| Crystal | Symmetry | System | Functional | Remark | Change in the relaxed work of separation per Nb atom (its segregation energy from the crystal to the new surface, negative if it embrittles) [eV] | Relative change in the relaxed work of separation (from the pure crystal's) [%] |
|---|---|---|---|---|---|---|
| ruthenium metal (Ru) | P6_3/mmc, hexagonal | cleavage along a (0001) plane doped with Nb at Ru sites, 1 Nb per 4 primitive in-plane unit cells (planar density 3.95 × 10¹⁴ cm⁻²), electrically neutral cell, fracture plane between layers initially 2.13 Å apart | PBEsol on rescaled r²SCAN geometries | the same calculation in r2SCAN missed its lab check | -0.26 | -2.7 |